{"formula": "bare W(100)", "case": "one impact of a neutral 8 eV He atom, incident along the normal, on a line that passes 1.86 Å from W at the top and 1.99 Å from W at the top, slab at 0 K, at the moment of the greatest force on the projectile", "xc": "RPBE on r²SCAN geometries", "remark": "not checked against measurements; one trajectory, not a mean", "P.E. w.r.t. the resting slab and a non-interacting projectile [eV]": 6.95}